{"compound": "L21 NbFe₂Al", "system": "-2% biaxial strain in the (110) plane", "method": "LC-ωPBE", "calculated smallest direct gap [eV]": 5.440, "strain energy Es [meV per atom]": 21.23, "average in-plane normal stress (+ tensile, − compressive) [GPa]": -13.85}
{"compound": "Zr₂InN MAX phase", "system": "-1.5% biaxial strain in the (0001) plane", "method": "r2SCAN", "strain perpendicular to the (0001) plane [%]": 1.217}
{"compound": "NbNiGe", "space_group": "I4/mmm, #139", "method": "PBEsol", "density of states N(E) averaged over approximately EF ± 0.2 eV [states/eV per atom]": 0.694, "G_Hill [GPa]": 98.27, "Young's modulus E in the Hill approximation [GPa]": 253.9, "isotropically averaged Drude plasma energy [eV]": 3.014, "Drude plasma frequency for light polarized in the basal plane [eV]": 2.667, "Drude plasma energy ħω_p along the c axis [eV]": 3.608}
{"compound": "Hf₂N₂S", "space_group": "P6₃/mmc, #194", "method": "PET-MAD-S 1.6 (machine-learned potential)", "remark": "without LO-TO splitting", "highest-frequency Γ mode without LO–TO splitting [cm^-1]": 616}
{"compound": "MgZn₂SeTe₂", "space_group": "I4̄m2, #119", "method": "LDA", "cell volume per atom [Å3/atom]": 27}
{"compound": "Na₃HF₂", "space_group": "Immm, #71", "method": "SevenNet-0 (machine-learned potential)", "lowest zone-center optical phonon frequency (negative if imaginary) [cm^-1]": 145.9}
{"compound": "SrHfP2O8", "space_group": "C2/m", "method": "PBEsol", "effective mass of electrons [m0]": 1.49}
{"compound": "Rb₃BrI₂", "space_group": "P3̄m1, #164", "method": "HSE06", "cell volume per atom [Å3/atom]": 48}